Simulation summary

We ran HSE on manganese atom replacing molybdenum in a free-standing 2H-MoSe2 monolayer (remark: a hybrid suits the metal reservoir poorly; a lower bound, as the guest's own compounds aren't counted; not checked against measurements) and found that its neutral-state formation energy at Mo-rich chemical potentials, with alpha-phase manganese as the Mn source is 2.29 eV and its neutral-state formation energy at Se-rich chemical potentials, with alpha-phase manganese as the Mn source is -0.02 eV. We ran r²SCAN+rVV10 on a pair of neighboring Se vacancies in the same atomic plane of a freestanding InSe monolayer (remark: not checked against measurements) and found that its neutral defect formation energy relative to bulk Se is 4.82 eV, its energy of formation when neutral, indium-rich environment is 2.42 eV and its energy of formation when neutral, selenium-rich environment is 4.82 eV. We ran r²SCAN+rVV10 on S on Mo's site in free-standing monolayer MoSSe (Janus 2H) (remark: not checked against measurements) and found that its formation energy when neutral (from α-S and bcc Mo) is 5.86 eV. When Ti on Hf's site in free-standing monolayer 1T-HfS2 is calculated with HSE (remark: a lower bound, as the guest's own compounds aren't counted; not checked against measurements), the neutral defect formation energy under Hf-rich conditions, with μ_Ti referenced to hcp Ti is 1.05 eV and the neutral defect formation energy under S-rich conditions, with μ_Ti referenced to hcp Ti is -4.27 eV. When free-standing single layer of 1T-PtSe2 with one adsorbed fluorine atom is calculated with r²SCAN+rVV10 (remark: not checked against measurements), the ΔHf(q = 0) vs F2 gas is -1.22 eV. We ran r²SCAN+rVV10 on N-for-S substitution in a freestanding 1T-phase PtS2 monolayer (remark: a lower bound, as the guest's own compounds aren't counted; not checked against measurements) and found that its neutral dopant formation energy in Pt-rich conditions with N2(g) as the N reference is 2.45 eV and its neutral dopant formation energy in S-rich conditions with N2(g) as the N reference is 3.00 eV. We ran rev-vdW-DF2 on Nb_Mo in freestanding 1L MoS2 (2H phase, biaxial strain ε = +4%) (remark: a lower bound, as the guest's own compounds aren't counted; not checked against measurements) and found that its formation energy in charge state 0, Mo-rich conditions, with Nb in equilibrium with bcc Nb is -0.84 eV and its formation energy in charge state 0, S-rich conditions, with Nb in equilibrium with bcc Nb is -3.38 eV. We ran r²SCAN+rVV10 on indium atom replacing tungsten in a free-standing 2H-WSe2 monolayer (remark: not checked against measurements) and found that its formation energy when neutral (from solid In and bcc W) is 3.81 eV. We ran rev-vdW-DF2 on a vacancy of Sb in free-standing monolayer antimonene (buckled honeycomb) (remark: depends on the cell's size; not checked against measurements) and found that its neutral defect formation energy relative to bulk Sb is 1.43 eV and its formation energy when neutral (with Sb from the monolayer itself) is 1.62 eV. We ran rev-vdW-DF2 on boron atom replacing tellurium in a free-standing 2H-MoTe2 monolayer (remark: a lower bound, as the guest's own compounds aren't counted; not checked against measurements) and found that its neutral-state formation energy at Mo-rich chemical potentials, with alpha-phase boron as the B source is 2.15 eV and its neutral-state formation energy at Te-rich chemical potentials, with alpha-phase boron as the B source is 2.42 eV. We ran rev-vdW-DF2 on ruthenium atom replacing sulfur in a free-standing 2H-WS2 monolayer (remark: not checked against measurements) and found that its formation energy when neutral (from hcp Ru and α-S) is 5.12 eV. We ran rev-vdW-DF2 on In on Si's site in free-standing monolayer MoSi2N4 (remark: a carrier spreads over the cell; not checked against measurements) and found that its formation energy when neutral (from solid In and diamond-structure Si) is 4.41 eV. When Ge_Ga in free-standing monolayer GaTe is calculated with HSE (remark: a lower bound, as the guest's own compounds aren't counted; not checked against measurements), the E^f(q = 0) at the Ga-rich limit, Ge chemical potential set by bulk Ge in the diamond structure is 1.66 eV and the E^f(q = 0) at the Te-rich limit, Ge chemical potential set by bulk Ge in the diamond structure is 0.73 eV. We ran rev-vdW-DF2 on CH on P's site in free-standing monolayer phosphorene (remark: not checked against measurements) and found that its formation energy when neutral (from graphite, H2 gas and black P) is 0.56 eV and its formation energy when neutral (with P from the monolayer itself and the rest from the elements) is 0.66 eV. We ran r²SCAN+rVV10 on O2 on S's site in free-standing monolayer GaS (remark: a lower bound, as the guest's own compounds aren't counted; not checked against measurements) and found that its neutral dopant formation energy in Ga-rich conditions with O2(g) as the O reference is -5.51 eV and its neutral dopant formation energy in S-rich conditions with O2(g) as the O reference is -4.05 eV. We ran rev-vdW-DF2 on W on Te's site in free-standing monolayer 2H-WTe2 (remark: not checked against measurements) and found that its formation energy when neutral (from bcc W and solid Te) is 4.53 eV. We ran r²SCAN+rVV10 on Ti on an outer site of S in free-standing monolayer TiS3 (remark: not checked against measurements) and found that its formation energy when neutral (from hcp Ti and α-S) is -0.70 eV, its energy of formation when neutral, titanium-rich environment is -2.19 eV and its energy of formation when neutral, sulfur-rich environment is 3.77 eV. We ran HSE on P-for-Se substitution in a freestanding 1T-phase SnSe2 monolayer (remark: a lower bound, as the guest's own compounds aren't counted; not checked against measurements) and found that its ΔHf of the neutral defect, Sn-rich, P referenced to black P is 1.49 eV and its ΔHf of the neutral defect, Se-rich, P referenced to black P is 2.10 eV. When oxygen on the boron site in freestanding monolayer h-BN is calculated with rev-vdW-DF2 (remark: the same atoms are lower as another defect; depends on the cell's size; not checked against measurements), the E_form (neutral) relative to the isolated O2 molecule and α-B is 7.44 eV. When free-standing single layer of 1T-HfSe2 with one adsorbed aluminum atom is calculated with HSE (remark: depends on the cell's size; not checked against measurements), the uncharged-defect formation energy (μ_Al from bulk fcc Al) is 1.39 eV. When Ni-for-Pd substitution in suspended single-layer penta-PdS2 is calculated with rev-vdW-DF2 (remark: a lower bound, as the guest's own compounds aren't counted; not checked against measurements), the formation energy in charge state 0, S-rich conditions, with Ni in equilibrium with fcc Ni is -0.51 eV and the formation energy in charge state 0, Pd-rich conditions, with Ni in equilibrium with fcc Ni is 0.07 eV.